Calculated properties

r²SCAN run on Al3Au on amorphous HfO2 (remark: a learned potential made the glass; this method failed a lab check: effective work function on HfO₂) finished: EWF = 3.369 eV